The (100) surface of InGaSb2 in Pmn21 (4.4 Å film) was studied in PBEsol, where its γ_surf equals 0.38 J m⁻².
Within PBE, a (11-20)-oriented surface of ordered AlP0.4As0.6 in R3m (d_slab = 8.0 Å) is found to have a γ_surf of 0.75 J m⁻².
Within PET-MAD-S 1.6+D3(BJ) (machine-learned potential), a (100)-oriented surface of Al4F3N3 in C2 (d_slab = 16.2 Å) is found to have a γ_surf of 2.17 J m⁻².
Within PBE, a (100)-oriented surface of IrLaSi3 in I4mm (d_slab = 8.6 Å) is found to have a γ_surf of 1.22 J m⁻².
A (110)-oriented surface of ordered Hg0.5Mg0.5S in P4/mmm (d_slab = 10.7 Å) was studied in PBE (remark: doubtful: it includes the strain energy of another functional's geometry), where its γ_surf equals 0.17 J m⁻².
A (0001)-oriented surface of ilmenite-type magnesium metagermanate (d_slab = 18.6 Å) was studied in PBE, where its γ_surf equals 0.89 J m⁻².
Within PBEsol, the (11-20) surface of MnFe2Co in P3m1 (7.3 Å film) (remark: doubtful) is found to have a γ_surf of 3.96 J m⁻².
Within PET-OMat-S (machine-learned potential), the (11-20) surface of Mn2STe in R3m (6.3 Å film) is found to have a γ_surf of 0.29 J m⁻².
Within PBEsol, a (100)-oriented surface of Cu2Sb-type manganese aluminum germanide in P4/nmm (d_slab = 5.8 Å) is found to have a γ_surf of 1.72 J m⁻².
Within PET-OMat-S (machine-learned potential), a (001)-oriented surface of CN4Nb5 in I4/m (d_slab = 8.8 Å) is found to have a γ_surf of 1.03 J m⁻².
Within PBE, a (010)-oriented surface of AlAu in P2_1/m (d_slab = 7.0 Å) is found to have a γ_surf of 0.99 J m⁻².
A (11-20)-oriented surface of gallium nitride in R-3m (d_slab = 7.9 Å) was studied in LDA (remark: doubtful: it includes the strain energy of another functional's geometry), where its γ_surf equals 1.82 J m⁻².
The (100) surface of EuPd2Si2 in I4/mmm (4.2 Å film) was studied in PW91 (remark: doubtful: it includes the strain energy of another functional's geometry), where its γ_surf equals 1.06 J m⁻².
Within PBE, the (11-20) surface of CuPt-ordered Ga2PAs in R3m (4.0 Å film) is found to have a γ_surf of 0.49 J m⁻².
The (100) surface of Sn2SSe in Pmn21 (4.1 Å film) was studied in PBE, where its γ_surf equals 0.19 J m⁻².
A (010)-oriented surface of Ni3PdSi4 in P2_1/m (d_slab = 6.8 Å) was studied in PBE, where its γ_surf equals 1.64 J m⁻².
Within PET-OMat-S (machine-learned potential), a (100)-oriented surface of GaIn2P3 in I-4m2 (d_slab = 6.1 Å) is found to have a γ_surf of 0.65 J m⁻².
The (001) surface of Fe2CoPt in Cmcm (4.1 Å film) was studied in WC (remark: doubtful: it includes the strain energy of another functional's geometry), where its γ_surf equals 2.26 J m⁻².
A (11-20)-oriented surface of ordered Ga0.5In0.5As0.5Sb0.5 in R3m (d_slab = 6.5 Å) was studied in PET-MAD-S 1.6+D3(BJ) (machine-learned potential), where its γ_surf equals 0.71 J m⁻².
A (0001)-oriented surface of Ag3Au in P6_3/mmc (d_slab = 7.2 Å) was studied in PET-OMat-S (machine-learned potential), where its γ_surf equals 0.73 J m⁻².
Within r2SCAN+rVV10, a (001)-oriented surface of GeNiPdSi in P2_1/m (d_slab = 12.0 Å) is found to have a γ_surf of 1.62 J m⁻².
A (0001)-oriented surface of hexagonal tungsten disilicide (d_slab = 13.3 Å) was studied in PW91 (remark: doubtful: it includes the strain energy of another functional's geometry), where its γ_surf equals 1.83 J m⁻².
A (100)-oriented surface of As3Ga2In in Imm2 (d_slab = 8.1 Å) was studied in revPBE+D3(BJ) (remark: doubtful: it includes the strain energy of another functional's geometry), where its γ_surf equals 0.85 J m⁻².
The (110) surface of cubic SbNa3 in Fm-3m (5.3 Å film) was studied in PBE, where its γ_surf equals 0.30 J m⁻².